Computed values

crystal	system	functional	remark	result
transition state of the gas-phase reaction Ru(C2H5)Cp(CO) + Si(OH)(CH3)(OSiH3)2 → RuH(OSi(CH3)(OSiH3)2)(C2H5)Cp(CO)	singlet path; second reactant: a molecular model of a silanol beside a methyl; surface modeled: a low-k organosilicate	ωB97X-D3(BJ)	-	magnitude of the imaginary vibrational frequency 1113 cm⁻¹; net charge of the first reactant fragment from Hirshfeld population analysis 0.27 e
the transition state of the gas-phase abstraction ZrF4 + SiH3 → ZrF3 + SiH3F	doublet path	ωB97X-D3(BJ)	-	magnitude of the imaginary vibrational frequency 160 cm⁻¹; r(Zr–Si) for the extra bond linking the two reactants 2.84 angstrom; Mayer bond order of the additional Zr–Si bond between the two reactants 0.53; net charge of the first reactant fragment from Hirshfeld population analysis -0.11 e; summed atomic spin populations Σρ_spin of the reactant 1 fragment 0.54
gas-phase transition state en route from MoOF4 and HI to the addition product Mo(OH)F4I	singlet pathway	ωB97X-D3(BJ)	-	magnitude of the imaginary vibrational frequency 1419 cm⁻¹; net charge of the first reactant fragment from Hirshfeld population analysis -0.07 e
transition state for HF + cyclo[NHSiH2NHSiH2] → NH2SiH2NHSiH2F in the gas phase	singlet path; second reactant: a molecular model of a silazane ring of two Si; surface modeled: silicon nitride	ωB97X-D3(BJ)	-	magnitude of the imaginary vibrational frequency 754 cm⁻¹; net charge of the first reactant fragment from Hirshfeld population analysis -0.11 e
transition state of the gas-phase oxidative addition MoCp2 + SiH4 → MoH(SiH3)Cp2	singlet pathway	ωB97X-D3(BJ)	spin-contaminated	magnitude of the imaginary vibrational frequency 196 cm⁻¹; net charge of the first reactant fragment from Hirshfeld population analysis 0.03 e; magnitude of the net spin population on the first reactant's atoms 0.04
transition state of the gas-phase oxidative addition Rh(acac) + H2 → RhH2(acac)	triplet path, step 2 of 2; acac: acetylacetonate	ωB97X-D3(BJ)	-	magnitude of the imaginary vibrational frequency 100 cm⁻¹; net charge of the first reactant fragment from Hirshfeld population analysis 0.15 e; summed atomic spin populations Σρ_spin of the reactant 1 fragment 1.92
transition state for the gas-phase protolysis reaction Co(CH2CHCH2)(CO)3 + CH3OH → Co(CH3O)(CO)3 + CH3CHCH2	singlet pathway	ωB97X-D3(BJ)	-	magnitude of the imaginary vibrational frequency 1362 cm⁻¹; net charge of the first reactant fragment from Hirshfeld population analysis 0.00 e
the transition state of the gas-phase ligand exchange Rh(CH2CHCH2)(CO)2 + SiH2Cl2 → RhCl(CO)2 + SiH2ClCH2CHCH2	singlet path, step 2 of 2	ωB97X-D3(BJ)	-	magnitude of the imaginary vibrational frequency 170 cm⁻¹; r(Rh–Si) for the extra bond linking the two reactants 2.53 angstrom; Mayer bond order of the additional Rh–Si bond between the two reactants 0.46; net charge of the first reactant fragment from Hirshfeld population analysis 0.37 e
TS of the ligand exchange ReF6(g) + Si2H6(g) → ReHF5(g) + SiH3SiH2F(g)	reaction path with spin multiplicity 2	ωB97X-D3(BJ)	-	magnitude of the imaginary vibrational frequency 202 cm⁻¹; r(Re–Si) for the extra bond linking the two reactants 3.01 angstrom; Mayer bond order of the additional Re–Si bond between the two reactants 0.20; net charge of the first reactant fragment from Hirshfeld population analysis -0.16 e; summed atomic spin populations Σρ_spin of the reactant 1 fragment 1.00
the transition state of the gas-phase protolysis IrF6 + CH3OH → Ir(CH3O)F5 + HF	quartet path	ωB97X-D3(BJ)	-	magnitude of the imaginary vibrational frequency 158 cm⁻¹; net charge of the first reactant fragment from Hirshfeld population analysis -0.37 e; summed atomic spin populations Σρ_spin of the reactant 1 fragment 1.98
transition state of the gas-phase oxidative addition Rh(Me-amd)(CO)2 + NH3 → RhH(Me-amd)(NH2)(CO)2	singlet path; Me-amd: N,N'-dimethylacetamidinate	ωB97X-D3(BJ)	-	magnitude of the imaginary vibrational frequency 1208 cm⁻¹; net charge of the first reactant fragment from Hirshfeld population analysis 0.13 e
TS of the ligand exchange SiHCl3(g) + SiH2I2(g) → SiCl3I(g) + SiH3I(g)	singlet pathway	ωB97X-D3(BJ)	-	magnitude of the imaginary vibrational frequency 177 cm⁻¹; interatomic distance of the additional Si···Si contact between the reactants 2.96 angstrom; Si-Si Mayer index, additional bond between the reaction partners 0.18; net charge of the first reactant fragment from Hirshfeld population analysis -0.02 e
transition state of the gas-phase ligand exchange WOCl4 + Al(N(CH3)2)3 → WO(N(CH3)2)Cl3 + Al(N(CH3)2)2Cl	step 2 of the 2-step path with 2S+1 = 1	ωB97X-D3(BJ)	-	magnitude of the imaginary vibrational frequency 61 cm⁻¹; net charge of the first reactant fragment from Hirshfeld population analysis -0.23 e
the transition state of the gas-phase oxidative addition RhCp + NH3 → RhH(NH2)Cp	triplet path	ωB97X-D3(BJ)	-	magnitude of the imaginary vibrational frequency 1085 cm⁻¹; net charge of the first reactant fragment from Hirshfeld population analysis 0.07 e; summed atomic spin populations Σρ_spin of the reactant 1 fragment 1.65
TS of the ligand exchange MoO2I2(g) + Si2H6(g) → MoH(O)2I(g) + SiH3SiH2I(g)	singlet pathway	ωB97X-D3(BJ)	-	magnitude of the imaginary vibrational frequency 210 cm⁻¹; r(Mo–Si) for the extra bond linking the two reactants 3.20 angstrom; Mayer bond order of the additional Mo–Si bond between the two reactants 0.21; net charge of the first reactant fragment from Hirshfeld population analysis -0.04 e
transition structure for gas-phase silyl-group transfer between Zn(CH3)2 and SiH4 to form Zn(SiH3)(CH3) and CH4	singlet pathway	ωB97X-D3(BJ)	-	magnitude of the imaginary vibrational frequency 1461 cm⁻¹; r(Zn–H) for the extra bond linking the two reactants 1.61 angstrom; Mayer bond order of the additional Zn–H bond between the two reactants 0.30; net charge of the first reactant fragment from Hirshfeld population analysis 0.09 e